Calculated properties

Compound	Case	Method	Minimum center–ligand bond length r(Cu–N) [Å]	Largest Cu–N separation between centre and ligand [Å]	r(Cu-O) [Å]	N–Cu–N angle [degrees]	Smallest N–Cu–O bond angle [degrees]	∠(N–Cu–O)_max [degrees]
gaseous Cu(nacnac)(OH2)	name: aqua(N,N'-dimethyl-2,4-pentanediiminato)copper	ωB97X-D3(BJ)	1.923	1.930	2.153	108	124	128